{"formula": "tetragonal TlInTe2", "xc": "HSE06", "calculated least direct gap [eV]": 1.08, "calculated band gap with spin-orbit coupling [eV]": 0.84, "measured": "band gap = 0.86 eV (indirect)"}
{"formula": "GaAs", "xc": "r2SCAN", "shear modulus [GPa]": 48, "Young's modulus [GPa]": 117, "measured": "shear modulus = 47 GPa (polycrystal, 298 K), Young's modulus = 119 GPa (single crystal)"}